Calculated properties

r2SCAN+rVV10 gives BiGa₂Te₄ in I4/m, #87 a shortest Ga–Te bond length of 2.64 Å and a shortest Bi–Te bond length of 3.16 Å.

r2SCAN meta-GGA gives CaYCuSe₃ in P2₁/m, #11 a shortest Cu–Se bond length of 2.48 Å, a shortest Y–Se bond length of 2.81 Å and a shortest Ca–Se bond length of 3.00 Å.

r2SCAN+rVV10 predicts that Na₃PuCl₈ in P2, #3 has a shortest Pu–Cl bond length of 2.60 Å, a shortest Cl–Cl distance of 2.67 Å and a shortest Na–Cl bond length of 2.70 Å.

r2SCAN+rVV10 predicts that PdPt4Te8 in R-3m has a shortest Pt–Te bond length of 2.68 Å and a shortest Pd–Te bond length of 2.80 Å.

r2SCAN meta-GGA gives Ti5Rh4Ga in P4/mmm a shortest Ti–Rh bond length of 2.66 Å and a shortest Ti–Ga bond length of 2.72 Å.

r2SCAN meta-GGA gives LiYb₂Fe₂N₃ in C2/c, #15 a shortest Fe–N bond length of 1.87 Å, a shortest Li–N bond length of 1.99 Å and a shortest Yb–N bond length of 2.33 Å.

r2SCAN meta-GGA predicts that CaLaRh₄In₂ in P-6m2, #187 has a shortest Rh–In bond length of 2.67 Å, a shortest La–Rh bond length of 2.85 Å and a shortest Ca–Rh bond length of 3.03 Å.

r2SCAN meta-GGA gives AgAu in Pmmn, #59 a shortest Ag–Ag distance of 2.88 Å and a shortest Au–Au distance of 2.88 Å.

r2SCAN meta-GGA gives YMg₅Ni in Cmcm, #63 a shortest Mg–Ni bond length of 2.67 Å, a shortest Y–Ni bond length of 2.92 Å and a shortest Mg–Mg distance of 3.00 Å.

r2SCAN meta-GGA gives Sc₃Cu₄Ga₂ in P-3m1, #164 a shortest Cu–Ga bond length of 2.49 Å, a shortest Cu–Cu distance of 2.57 Å and a shortest Sc–Cu bond length of 2.61 Å.

r2SCAN+rVV10 predicts that Ba₂GeN in Pnma, #62 has a shortest Ge–N bond length of 1.88 Å and a shortest Ba–N bond length of 2.68 Å.

r2SCAN+U gives LiZnCrF6 in P-31c a shortest Cr–F bond length of 1.91 Å, a shortest Li–F bond length of 1.99 Å and a shortest Zn–F bond length of 2.05 Å.

r2SCAN meta-GGA gives V2NiB2 in P4/mbm a shortest B–B distance of 1.76 Å, a shortest Ni–B bond length of 2.19 Å and a shortest V–B bond length of 2.24 Å.

r2SCAN meta-GGA gives RbNaAgF₆ in C2, #5 a shortest Ag–F bond length of 1.92 Å, a shortest Na–F bond length of 2.24 Å and a shortest Rb–F bond length of 2.77 Å.

r2SCAN meta-GGA predicts that Fe₂Ni₉Zn in P4/mmm, #123 has a shortest Fe–Ni bond length of 2.45 Å, a shortest Ni–Ni distance of 2.47 Å and a shortest Ni–Zn bond length of 2.49 Å.

r2SCAN+rVV10 predicts that KIn₂AcBr₆ in R3, #146 has a shortest Ac–Br bond length of 3.02 Å, a shortest In–Br bond length of 3.19 Å and a shortest K–Br bond length of 3.19 Å.